First-principles data

At the r²SCAN level, orthorhombic Y3MgRhIr2Zn2 (Amm2) shows an iridium electric field gradient (Vzz) of 17.8 ×10²¹ V/m², a ηQ(Ir) of 0.37, an Ir quadrupolar coupling magnitude of 351 MHz and a highest ν_NQR(Ir) of 179 MHz. According to HSE06+SOC, AlAsS3 (C2/m) has an intrinsic thermopower at 900 K of -672 μV/K. According to r²SCAN, Zr2IrAl (P21/m) has an iridium electric field gradient (Vzz) of 18.7 ×10²¹ V/m², a ηQ(Ir) of 0.24, an Ir quadrupolar coupling magnitude of 369 MHz and a highest ν_NQR(Ir) of 186 MHz. At the r2SCAN+rVV10 with HSE06 band edges level, a vacant Ge site (Va_Ge) in rhombohedral Ge8Te7Se (R3m) (Wyck. 9b, frac. coords. 0.16 0.84 0.83) shows an acceptor ionization energy (0/1-) of 0.00 eV, a (0/1-) level's depth below the conduction band minimum of 0.62 eV, a (1-/2-) level relative to the valence band maximum of 0.00 eV and a (1-/2-) level's depth below the conduction band minimum of 0.62 eV.